| Crystal | Symmetry | Case | Functional | Energy of formation [eV per atom] | measured |
|---|---|---|---|---|---|
| Rb2NaGaP2 | Ibam | - | r2SCAN+rVV10 | -0.60 | - |
| tetragonal V2KO2F5 | I4/mmm | - | r2SCAN+rVV10 | -3.03 | - |
| In(OH)3 | Cm | - | r2SCAN+rVV10 | -1.33 | In(OH)3 (Im-3): formation enthalpy = -895 kJ/mol, or -1.33 eV/atom (298 K) |
| orthorhombic Sc2CsF7 | Cmcm | - | r2SCAN+rVV10 | -4.05 | - |
| cubic TlK | Pm-3m | - | r2SCAN meta-GGA | -0.02 | TlK (Cmce): formation enthalpy = -13.5 kcal/mol (298 K) |
| trigonal EuGe2 | P-3m1 | - | DFT (PBE) | -0.56 | - |
| orthorhombic Rh2Ge | Pnma | - | r2SCAN meta-GGA | -0.47 | - |
| monoclinic Pb2Na2Se3 | C2/c | - | r2SCAN+rVV10 | -0.86 | - |
| monoclinic As | P2/m | - | r2SCAN meta-GGA | 0.01 | As (yellow): formation enthalpy = 0.151 eV/atom (relative to grey arsenic) |
| UMn2Si2 | I4/mmm | - | r2SCAN meta-GGA | -0.47 | - |
| tetragonal Pd3Ni2Rb5F15 | P4/mmm | - | r2SCAN+U | -2.34 | - |
| GeICl | P4mm | - | rev-vdW-DF2 | -0.57 | - |
| cubic BeH2P2O5 | I213 | - | r2SCAN+rVV10 | -1.90 | - |
| rhombohedral ZrBiO3F3 | R3 | non-spin-polarized | r2SCAN meta-GGA | -2.44 | - |
| tetragonal AuAgBr4 | I4/mcm | - | r2SCAN+rVV10 | -0.23 | - |
| monoclinic TiLi3Cl6 | C2/m | - | r2SCAN+U+rVV10 | -2.00 | - |
| monoclinic Be2Gd2O5 | C2/c | - | DFT (PBE) | -3.06 | - |
| MnO2 | I4/m | - | r2SCANh | -1.90 | MnO2 (pyrolusite, β, P42/mnm): formation enthalpy = -520.03 kJ/mol |
| orthorhombic GaNa5O4 | Pmmn | - | r2SCAN meta-GGA | -1.70 | - |
| orthorhombic Y2Se3 | Pnma | non-spin-polarized | r2SCAN meta-GGA | -2.17 | - |
| orthorhombic Ti2NaO4 | Pmmn | - | r2SCAN+U | -2.96 | - |
| MgBe2BP3O12 | C2 | - | HSE06 hybrid DFT | -2.55 | - |
| cubic Rh8Ni12Mn3B6 | Fm-3m | - | r2SCAN meta-GGA | -0.28 | - |
| Bi2Ge2PoTe4 | P3m1 | - | vdW-DF-cx | -0.14 | - |